Calculated properties

Q: What does r2SCAN give for the (010) facet of monoclinic strontium zinc tungstate (5.6-Å-thick slab)?
A: The IP is 5.40 eV.

Q: What does r2SCAN give for Cs2AgInCl4F2 (space group I4/mmm)?
A: The electron band mass is 0.37 m_0.

Task: estimate the MACE-MPA-0 (machine-learned potential) result for the (10-10) facet of ε-tantalum(III) nitride (space group No. 189) (7.4-Å-thick slab).
Answer: γ_surf 1.80 J/m^2

Q: What does SevenNet-0+D3(BJ) (machine-learned potential) give for sodium cerium yttrium selenide (Na2CeYSe4) (space group No. 12) (remark: without LO-TO splitting)?
A: The highest phonon wavenumber at q = 0 (without LO–TO splitting) is 184 1/cm.

Task: estimate the LDA result for a two-dimensional crystal of MoSeTe (space group No. 160) (1 ML) (remark: doubtful).
Answer: IP 5.78 eV

Task: estimate the PBE+D3(BJ) result for a sheet of Si2AsP (space group Cm) (1 layer) (remark: doubtful).
Answer: IP 5.65 eV

Q: What does RPBE give for the (11-20) facet of lanthanum yttrium lutetium oxide (LaY2LuO6) (space group No. 156) (3.7-Å-thick slab)?
A: The IP is 4.12 eV.

Task: estimate the LAK result for BaPbN2C2S2Cl2 (space group No. 6) (remark: doubtful: it includes the strain energy of another functional's geometry).
Answer: enthalpy of formation -0.97 eV atom⁻¹

Task: estimate the LDA result for a neutral Sb interstitial in In2PSb (space group R3m) (28-atom cell, from the pure elements) (remark: doubtful: it includes the strain energy of another functional's geometry).
Answer: defect formation enthalpy ΔH_f 2.13 eV

Task: estimate the PBE result for the (110) facet of hafnium tantalum silicide (HfTaSi) (space group No. 69) (8.9-Å-thick slab).
Answer: γ_surf 2.38 J/m^2

Q: What does MACE-MPA-0 (machine-learned potential) give for the (001) facet of nickel tin antimonide (Ni3Sn2Sb2) (space group No. 12) (10.2-Å-thick slab)?
A: The γ_surf is 0.61 J/m^2.

Q: What does LDA give for a two-dimensional crystal of TlGaSSe (space group No. 156) (N = 2 layers) (remark: doubtful)?
A: The E_vac − E_CBM is 4.67 eV.